First-principles data

Task: estimate the DFT-PBEsol result for LiBeAs [P63mc].
Answer: elastic stiffness constant C13 26.55 GPa, elastic stiffness constant C33 144.2 GPa, elastic stiffness constant C44 64.30 GPa, Poisson's ratio from the Hill-averaged bulk and shear moduli 0.171, polycrystalline longitudinal sound velocity 6.449 km/s and polycrystalline shear wave velocity 4.063 km/s

Q: What does hybrid DFT (HSE06) give for tetragonal LuScSe2 [P4/mmm]?
A: The elastic stiffness constant C13 is 28.54 GPa, the elastic stiffness constant C33 is 208.5 GPa, the elastic stiffness constant C44 is 16.09 GPa, the Poisson's ratio from the Hill-averaged bulk and shear moduli is 0.329, the polycrystalline longitudinal sound velocity is 4.287 km/s and the polycrystalline shear wave velocity is 2.164 km/s.

Task: estimate the DFT-PBEsol result for trigonal Sr2SeH2 [P-3m1].
Answer: elastic stiffness constant C13 26.48 GPa, elastic stiffness constant C33 77.89 GPa, elastic stiffness constant C44 29.89 GPa, Poisson's ratio from the Hill-averaged bulk and shear moduli 0.234, polycrystalline longitudinal sound velocity 4.387 km/s and polycrystalline shear wave velocity 2.586 km/s

Q: What does DFT-PBEsol give for tetragonal Cs2CdGeS4 [I-4]?
A: The elastic stiffness constant C13 is 19.05 GPa, the elastic stiffness constant C33 is 26.91 GPa, the elastic stiffness constant C44 is 9.98 GPa, the Poisson's ratio from the Hill-averaged bulk and shear moduli is 0.335, the polycrystalline longitudinal sound velocity is 3.201 km/s and the polycrystalline shear wave velocity is 1.596 km/s.